DFT results

Compound	Symmetry	System	Theory	S (p-type, 10²¹ cm⁻³, 600 K, constant τ) [uV/K]	Hole conductivity effective mass at p = 10²¹ cm⁻³ and 600 K [m₀]	p-type Fermi surface complexity factor N<sub>v</sub>*K* (10²¹ cm⁻³, 600 K)	Maximum p-type power factor at 600 K (τ = 10 fs) [μW/(cm K²)]	Best-axis power factor S²σ at optimal hole doping at 600 K for a relaxation time of 10 fs [μW/(cm K²)]	p-type power factor anisotropy at 600 K (best-axis peak over worst-axis value at the same doping)
CsNbN2	Fd-3m	temperature: 600, bands: hse06, doping: 21	Boltzmann transport at a constant relaxation time (r²SCAN's bands fitted to HSE06's, with spin-orbit coupling)	111	0.72	4.7	59.6	59.6	1.0